When Ag on Zn's site next to a vacancy of Zn in wurtzite ZnO [P63mc] (charge 0, spin 1/2, about Cs symmetry, nucleus: Zn with 4 O at 1.96 to 1.98 Å, 4.39 Å from the atom with the most spin, mean of 2 alike) is calculated with HSE06, the Voronoi spin population of the atom is 0.001 electrons and the atomic d spin population ρd (PAW sphere) is 0.001 electrons.
We ran DD-r2SCAN on P substituting for N next to Ca substituting for Ga in wurtzite GaN [P6₃mc] (net spin moment: 0 μB for charge +3, 1 μB for charge +2, metastable defect configuration for charge +3) (remark: it has rearranged away from the named sites; one charge is never the lowest (negative U); the same atoms are lower as another defect; such values missed their lab check) and found that its emission bandwidth at 0 K for electron capture by a center of charge +3 is 0.39 eV.
We ran HSE06 on r2SCAN geometries on an O atom (bonded to 2 In and 1 Zn; 3.09 Å from the defect) at interstitial H (charge -1; as H on metal; nearest metals Zn at 1.7 Å, In at 2.0 Å, Zn at 2.7 Å, In at 2.8 Å and Zn at 2.9 Å) in amorphous oxide of In and Zn in the atomic ratio 1:2 (remark: such values missed their lab check; a learned potential made the glass; usually not the lowest form at this charge; includes a lasting rearrangement of the glass) and found that its ¹⁷O quadrupole coupling C_Q (eQV_zz/h) is 3.54 MHz.
When a Pca2_1 Hf₀.₅Zr₀.₅O₂(111) ferroelectric capacitor with Pt(111) electrodes under short-circuit boundary conditions (10-cation-layer film, cation-ordered, fcc Pt electrodes strained to the film's lattice, monodomain, sharp interfaces, polarization referenced to the cubic fluorite phase) is calculated with RPBE on r2SCAN+rVV10 geometries (remark: not checked against measurements; an electrode reconstructed), the out-of-plane internal field E_int in the film (positive if parallel to the polarization) is -0.1 MV/cm.
We ran PBEsol on the band of the Hf-O stretch of OH bonded to Hf (one mode per cell) at the reacting site before the step O-H* + Si2Cl6 → O-Si(SiCl3)Cl2* + HCl (SiCl3 = trichlorosilyl) on HfO₂(1̄11) (monoclinic, hydroxylated, terminal OH 2.3/nm², bridging OH 2.3/nm²) (supercell cross-section 1.3 nm²) and found that its ⟨d⟩ of the stretching bonds is 2.049 Å.
When the recoil ejection of AlO from the surface of initially bare Al(111), then modified (added O: 7.3 per nm²) (kick along the outward normal to the group AlO as a whole with ligands that it shared with its neighbours, which has 8 Al-Al, 1 Al-O and 2 O-Al bonds to the surface and whose Al lies 0.70 Å below the highest atom, 0.83 nm² cell at 0 K, one trajectory after a recoil of 11.66 eV) is calculated with r2SCAN molecular dynamics, the Al₂O desorption angle, measured from the normal as it comes clear is 42 °, the E∥ of Al₂O as it clears the surface is 0.34 eV, the kinetic energy of the Al₂O group about its centre of mass as it comes free is 1.99 eV, the substrate kinetic energy as Al₂O escapes from the surface is 0.94 eV and the displacement of the most displaced slab atom as the departing Al₂O clears the surface is 1.00 Å.
When an O atom (bonded to 4 Zn; 3.12 Å from the defect) at an O vacancy holding one H (charge +1; as H on metal; the missing O was bonded to 5 Zn; nearest metals Zn at 1.9 Å, Zn at 2.3 Å, Zn at 2.3 Å, Zn at 2.4 Å and Zn at 2.7 Å) in amorphous oxide of Ga and Zn in the atomic ratio 1:5 is calculated with LAK on r2SCAN geometries (remark: such values missed their lab check; a learned potential made the glass), the ¹⁷O quadrupole coupling C_Q (eQV_zz/h) is 2.95 MHz.
When Al on Si's site next to S on Si's site in diamond cubic Si [Fd-3m] (net spin 0 μB at charge +1 and 1 μB at charge 0) is calculated with DD-r2SCAN, the (+1/0) defect level above the top of the valence band is 0.81 eV and the (+1/0) defect level below the bottom of the conduction band is 0.33 eV.